Simulation summary

| Crystal | Space group | Case | Method | Remark | Result |
|---|---|---|---|---|---|
| β-Ga2O3 | C2/m | Fe on Ga's site next to Mg on Ga's site, charge -1, spin 5/2, on the Ga site with 6 O at a mean 2.00 Å and the Ga site with 6 O at a mean 2.00 Å, about C1 symmetry, nucleus: Fe with 6 O at 1.89 to 2.17 Å, part of the defect and with the most spin | PBEsol on HSE06 geometries | - | Voronoi spin population of the atom 4.040 electrons |
| SiI₃OCH₃ adsorbate on the Si termination of HfSi(210) (axis convention b < c < a) | - | - | detailed balance with unit sticking on optB88-vdW//rev-vdW-DF2 | the same calculation in rev-vdW-DF2 missed its lab check on binding energies; an adsorbate has partly split; some starts fell apart, so it may be short-lived | common logarithm of the desorption rate coefficient k_des in s⁻¹ at 200 °C -12.5; common logarithm of the desorption rate coefficient k_des in s⁻¹ at 300 °C -7.4; common logarithm of the desorption rate coefficient k_des in s⁻¹ at 400 °C -3.9 |